| Crystal | Space group | Case | Method | Nearest-neighbour distance d$_{NN}$ of Pt (neighbour: Se), charge +2 [Å] | Nearest-neighbour distance d$_{NN}$ of Pt (neighbour: Se), charge +1 [Å] | Nearest-neighbour distance d$_{NN}$ of Pt (neighbour: Zn), charge 0 [Å] |
|---|---|---|---|---|---|---|
| MgZnSe2 | P-4m2 | interstitial Pt, an ordered alloy | r²SCAN+rVV10 | 2.60 | 2.33 | 2.36 |